Calculated properties

At the HSE06 with spin–orbit coupling level, In0.4375Al0.5Ga0.0625P/AlAs0.625P0.375 on GaAs(110) shows a CBO (AlAs0.625P0.375 − In0.4375Al0.5Ga0.0625P) of -0.179 eV. According to HSE06 with spin–orbit coupling, the interface of In0.625Al0.3125Ga0.0625P with In0.3125Al0.6875As0.3125P0.6875 on GaAs(001) has a CBO (In0.3125Al0.6875As0.3125P0.6875 − In0.625Al0.3125Ga0.0625P) of -0.116 eV. According to HSE06 with spin–orbit coupling, the interface of Al0.75Ga0.25P0.75Sb0.25 with GaAs on GaAs(001) (remark: the electron barrier from the first layer into the second and hole barrier from the first layer into the second missed their lab checks) has a CBO (GaAs − Al0.75Ga0.25P0.75Sb0.25) of -0.033 eV. According to HSE06 with spin–orbit coupling, the interface of Al0.75In0.25N with Ga0.9375In0.0625N on GaN(0001) (remark: the electron barrier from the first layer into the second missed its lab check) has a CBO (Ga0.9375In0.0625N − Al0.75In0.25N) of -0.198 eV. According to HSE06 with spin–orbit coupling, the interface of In0.9375Ga0.0625As0.3125Sb0.6875 with In0.6875Ga0.3125As0.25Sb0.75 on In0.375Al0.625Sb(110) (remark: a layer has next to no gap) has a CBO (In0.6875Ga0.3125As0.25Sb0.75 − In0.9375Ga0.0625As0.3125Sb0.6875) of 0.011 eV, a calculated bandgap of In0.9375Ga0.0625As0.3125Sb0.6875 of 0.041 eV and a calculated bandgap of In0.6875Ga0.3125As0.25Sb0.75 of 0.062 eV. At the HSE06 with spin–orbit coupling level, the interface of Al0.1875Ga0.8125As0.375Sb0.625 with InAs on InAs(001) shows a CBO (InAs − Al0.1875Ga0.8125As0.375Sb0.625) of -0.732 eV and a calculated bandgap of Al0.1875Ga0.8125As0.375Sb0.625 of 0.611 eV. According to HSE06 with spin–orbit coupling, the interface of GaSb0.4375As0.5625 with GaSb0.6875P0.3125 on InP(001) has a CBO (GaSb0.6875P0.3125 − GaSb0.4375As0.5625) of 0.341 eV and a calculated bandgap of GaSb0.6875P0.3125 of 0.926 eV. At the HSE06 with spin–orbit coupling level, the interface of Ga0.4375In0.5625P with GaSb0.375P0.625 on In0.0625Al0.9375P(001) (remark: the electron barrier from the first layer into the second and hole barrier from the first layer into the second missed their lab checks) shows a CBO (GaSb0.375P0.625 − Ga0.4375In0.5625P) of -0.080 eV. According to HSE06 with spin–orbit coupling, the interface of Al0.875Ga0.125As0.75Sb0.25 with Al0.625Ga0.375P0.5Sb0.5 on InP(001) (remark: the electron barrier from the first layer into the second and hole barrier from the first layer into the second missed their lab checks) has a CBO (Al0.625Ga0.375P0.5Sb0.5 − Al0.875Ga0.125As0.75Sb0.25) of 0.047 eV. At the HSE06 with spin–orbit coupling level, the interface of AlP0.1875As0.8125 with Al0.5625In0.4375P on AlAs(001) shows a CBO (Al0.5625In0.4375P − AlP0.1875As0.8125) of 0.091 eV. At the HSE06 with spin–orbit coupling level, In0.3125Ga0.6875As0.25P0.75/In0.3125Ga0.6875P on GaAs0.25P0.75(110) shows a CBO (In0.3125Ga0.6875P − In0.3125Ga0.6875As0.25P0.75) of 0.086 eV. According to HSE06 with spin–orbit coupling, the interface of MgS with ZnTe0.3125S0.6875 on ZnSe(001) (remark: the hole barrier from the first layer into the second missed its lab check) has a CBO (ZnTe0.3125S0.6875 − MgS) of -0.407 eV. At the HSE06 with spin–orbit coupling level, the interface of Ge0.125Si0.875 with Sn0.125Si0.875 on Ge(001) (remark: the electron barrier from the first layer into the second missed its lab check) shows a CBO (Sn0.125Si0.875 − Ge0.125Si0.875) of 0.221 eV, a VBO (Ge0.125Si0.875 − Sn0.125Si0.875) of 0.000 eV and a calculated bandgap of Sn0.125Si0.875 of 0.733 eV. At the HSE06 with spin–orbit coupling level, the interface of In0.25Al0.625Ga0.125N with Ga0.9375In0.0625N on GaN(0001) (remark: the electron barrier from the first layer into the second missed its lab check) shows a CBO (Ga0.9375In0.0625N − In0.25Al0.625Ga0.125N) of -0.109 eV. According to HSE06 with spin–orbit coupling, the interface of Ge with In0.0625Ga0.9375P0.6875Sb0.3125 on Ge(110) (remark: this method failed a lab check: barrier for electrons) has a CBO (In0.0625Ga0.9375P0.6875Sb0.3125 − Ge) of 0.362 eV. At the HSE06 with spin–orbit coupling level, In0.25Al0.75As0.125P0.875/In0.0625Al0.9375P0.6875Sb0.3125 on GaAs(001) shows a CBO (In0.0625Al0.9375P0.6875Sb0.3125 − In0.25Al0.75As0.125P0.875) of -0.030 eV.